First-principles data

According to DFT (PBEsol), ScInAlN₃ (P3m1) has a cell parameter a of 3.386 Å and a c of 16.06 Å. At the r2SCAN meta-GGA level, Gd₃YO₆ (R-3) shows a calculated largest energy gap near the Fermi level of 4.142 eV and a calculated energy gap between occupied and unoccupied states of 4.142 eV. According to G0W0+BSE, a 2D sheet of AgInP₂Se₆ (P-31c) (number of layers: 1) has a lowest direct exciton binding energy of 0.560 eV and a spectral position of the lowest-energy bright exciton of 2.342 eV. At the PET-OMAD-S (machine-learned potential) level, a neutral Ti-on-Bi antisite in Ti7Bi (I4/mmm) (32-atom cell, Bi-rich) shows a formation energy E_f of 0.95 eV. According to rVV10, a 2D sheet of BaBi₂O₄ (R-3m) (number of layers: 1) has a ΔH_f of -1.75 eV per atom. According to DFT-LDA, Rh₂Sn (Pnma) (remark: doubtful: it includes the strain energy of another functional's geometry) has a ΔH_f of -0.37 eV per atom. According to DFT (PBEsol), ordered Rb₀.₇₅K₀.₂₅InSbH (R3m) has a ΔH_f of -0.27 eV per atom. According to HSE06 hybrid DFT, a substitutional Br impurity at the Cl site in TlCoBiCl₆ (P312) (1 of 18 replaced) has a cell parameter a of 6.794 Å, a c of 7.141 Å, a ⟨d⟩ from the doped site to its 2 NNs of 2.751 Å and a relative change in volume per atom of 0.567 %. According to r²SCAN+rVV10, a neutral Pb vacancy in Sr2TiPbO6 (P21/c) (40-atom cell) has a total magnetization of the cell of 4 μB and a largest single-site spin moment (m_max) of 0.784 μB. According to HSE06 hybrid DFT, a neutral Ga-on-Al antisite (next to 3 P and 1 Sb) in Ga₄Al₂P₃Sb₃ (P3m1) (36-atom supercell) has a calculated energy gap between occupied and unoccupied states of 0.193 eV and a calculated largest energy gap near the Fermi level of 0.205 eV. According to HSE06 hybrid DFT, a substitutional Cd impurity at the Zn site in Mg₅AgZn₂ (I4/mcm) (25% Cd doping) has an average DOS within approximately ±0.4 eV of the Fermi level of 0.287 states/eV per atom. At the SevenNet-l3i5 (machine-learned potential) level, P substituting for O in rock-salt BaO (Fm-3m) (1 in 16) shows a ΔE_sub of 4.89 eV.